compound; system; theory; remark; result
reaction Al(dmap)(CH3)2* → Al(dmap)(CH3)* + CH3* on Al-terminated θ-CuAl2(001) precovered with 3.3 dmap per nm²; 1.83 nm² cell, dmap: 1-dimethylamino-2-propoxide; harmonic transition-state theory on optB88-vdW//rev-vdW-DF2; "the same calculation in rev-vdW-DF2 missed its lab check on clean surfaces' barriers; the surface itself rearranges; the layer rearranges into a higher form than its reference, and a lower one may exist"; "log10(k_f/s⁻¹) at 200 °C -13.6; log10(k_f/s⁻¹) at 300 °C -9.5; log10(k_f/s⁻¹) at 400 °C -6.6; log₁₀(k_−1/s⁻¹), reverse step, per site with θ = 1 for each reacting adsorbate, T = 300 °C 1.7; base-10 logarithm of the reaction probability per incident gas molecule at 300 °C, if not blocked by the layer -19.9"
elementary step CH3OH* → CH2OH* + H* on the Ru(0001) surface precovered by 3.1 Me-amd nm⁻²; 1.59 nm² cell, Me-amd: N,N'-dimethylacetamidinate; harmonic transition-state theory on optB88-vdW//rev-vdW-DF2; the same calculation in rev-vdW-DF2 missed its lab check on clean surfaces' barriers; "log10(k_f/s⁻¹) at 200 °C 1.8; log10(k_f/s⁻¹) at 300 °C 3.3; log10(k_f/s⁻¹) at 400 °C 4.3; log₁₀(k_−1/s⁻¹), reverse step, per site with θ = 1 for each reacting adsorbate, T = 300 °C 4.7; base-10 logarithm of the reaction probability per incident gas molecule at 300 °C, if not blocked by the layer -9.0"
I transfer from adsorbed CH3I to the Ni/Si-terminated NiSi(010) surface (unit cell with b < a < c) to give CH3* and I*; -; harmonic transition-state theory on RPBE//rev-vdW-DF2; -; "log10(k_f/s⁻¹) at 200 °C 3.2; log10(k_f/s⁻¹) at 300 °C 4.7; log10(k_f/s⁻¹) at 400 °C 5.8; log₁₀(k_−1/s⁻¹), reverse step, per site with θ = 1 for each reacting adsorbate, T = 300 °C -8.7; log10 of the fraction of gas-phase collisions with the surface that lead to reaction at 300 °C -10.5"
the reaction Ni(cyclo[CCHCHCHCH])* → Ni* + cyclo[CCHCHCHCH]* on Al-terminated NiAl(100); -; harmonic transition-state theory on optB88-vdW//rev-vdW-DF2; "the same calculation in rev-vdW-DF2 missed its lab check on barriers; the saddle has no imaginary mode on a rigid slab"; "log10(k_f/s⁻¹) at 200 °C 8.8; log10(k_f/s⁻¹) at 300 °C 9.6; log10(k_f/s⁻¹) at 400 °C 10.2; log₁₀(k_−1/s⁻¹), reverse step, per site with θ = 1 for each reacting adsorbate, T = 300 °C 9.5"
*AlH(CH3)2 + *NiCl2 → *AlH(CH3)2Cl + *NiCl on Al-terminated Ni2Al3(10-11); -; harmonic transition-state theory on rev-vdW-DF2; this method missed its lab check on barriers; "log10 k_fwd (s⁻¹ per site, unit coverages) at 200 °C 8.5; log10 k_fwd (s⁻¹ per site, unit coverages) at 300 °C 9.2; log10 k_fwd (s⁻¹ per site, unit coverages) at 400 °C 9.6; log₁₀(k_−1/s⁻¹), reverse step, per site with θ = 1 for each reacting adsorbate, T = 300 °C 8.8"
the reaction SiH3CH3* → SiH2CH3* + H* on Si-terminated NbSi2(10-12) precovered with 3.9 N(CH3)2 per nm²; 1.53 nm² cell; harmonic transition-state theory on RPBE//rev-vdW-DF2; "an adsorbed state may be short-lived; the layer rearranges into a higher form than its reference, and a lower one may exist; the reactant is unbound in this method, so this means little"; "log10(k_f/s⁻¹) at 200 °C 2.1; log10(k_f/s⁻¹) at 300 °C 3.6; log10(k_f/s⁻¹) at 400 °C 4.6"
the reaction Ir(C2H4)(Cp)* → Ir(Cp)* + C2H4* on Ir(100); -; harmonic transition-state theory on rev-vdW-DF2; "this method missed its lab check on barriers; an adsorbate's ring lies on the surface, and has nearly left its metal; close to its periodic image, so may depend on the cell's size"; "log10(k_f/s⁻¹) at 200 °C 2.6; log10(k_f/s⁻¹) at 300 °C 4.3; log10(k_f/s⁻¹) at 400 °C 5.5"
the reaction N(CH3)2* → CH3NCH2* + H* on Al-terminated Al3Ta(110) precovered with 17.2 Al per nm²; 1.4 nm² cell; harmonic transition-state theory on rev-vdW-DF2; "this method missed its lab check on clean surfaces' barriers; the barrier may be too high, as the path starts above the reactants' lowest state; the saddle has no imaginary mode on a rigid slab"; "log10(k_f/s⁻¹) at 200 °C -3.7; log10(k_f/s⁻¹) at 300 °C -0.6; log10(k_f/s⁻¹) at 400 °C 1.6"
reaction Si2Cl6* → SiCl2SiCl3* + Cl* on Si-terminated PtSi(011) (axes b < a < c) precovered with 5.7 Cl per nm²; 1.58 nm² cell; harmonic transition-state theory on rev-vdW-DF2; "this method missed its lab check on clean surfaces' barriers; the surface itself rearranges; DFT didn't follow the whole path; may be too fast, as any rise to the separated fragments isn't counted"; "log10(k_f/s⁻¹) at 200 °C -11.5; log10(k_f/s⁻¹) at 300 °C -7.5; log10(k_f/s⁻¹) at 400 °C -4.6; base-10 logarithm of the reaction probability per incident gas molecule at 300 °C, if not blocked by the layer -21.9"
reaction Mo(PhEt)2* → Mo(PhEt)* + PhEt* on Mo(110) precovered with 1.1 PhEt per nm²; 1.75 nm² cell, PhEt: ethylbenzene; harmonic transition-state theory on optB88-vdW//rev-vdW-DF2; "the same calculation in rev-vdW-DF2 missed its lab check on clean surfaces' barriers; only an estimate, as no saddle converged; may be too fast, as any rise to the separated fragments isn't counted"; "log10(k_f/s⁻¹) at 200 °C 1.2; log10(k_f/s⁻¹) at 300 °C 3.1; log10(k_f/s⁻¹) at 400 °C 4.4"
reaction SiH4* → SiH3* + H* on Si-terminated C54-TiSi2(111) precovered with 3.9 (Cp) per nm²; 1.82 nm² cell; harmonic transition-state theory on optB88-vdW//rev-vdW-DF2; "the same calculation in rev-vdW-DF2 missed its lab check on clean surfaces' barriers; the layer has a lower arrangement that the search missed; the saddle has no imaginary mode on a rigid slab; the barrier may be too low, as DFT didn't follow the whole path"; "log10(k_f/s⁻¹) at 200 °C 0.4; log10(k_f/s⁻¹) at 300 °C 2.0; log10(k_f/s⁻¹) at 400 °C 3.2; base-10 logarithm of the reaction probability per incident gas molecule at 300 °C, if not blocked by the layer -8.9"
the reaction Sc(MeCp)3* → Sc(MeCp)2* + (MeCp)* on Al/Sc-terminated Al3Sc(111) precovered with 6.9 H per nm²; 2.03 nm² cell; harmonic transition-state theory on optB88-vdW//rev-vdW-DF2; "the same calculation in rev-vdW-DF2 missed its lab check on clean surfaces' barriers; the surface itself rearranges; the barrier may be too high, as the path starts above the reactants' lowest state; the search may have missed a lower arrangement of the layer; no saddle was found on the path; may be too fast, as any rise to the separated fragments isn't counted"; "log10(k_f/s⁻¹) at 200 °C 8.3; log10(k_f/s⁻¹) at 300 °C 9.2; log10(k_f/s⁻¹) at 400 °C 9.9"